First-principles data

With hybrid DFT (HSE06), we obtain for a V_O–2F complex near the Al₂O₃/As-terminated In₀.₅Ga₀.₅As(001) interface (1.0 Å into the amorphous Al2O3 from interface 1, the upper As-terminated (001) face of In0.5Ga0.5As against Al2O3) (remark: one site in one model; shallow levels aren't counted) a defect charge q stable over the whole In₀.₅Ga₀.₅As bandgap of 0.00 e.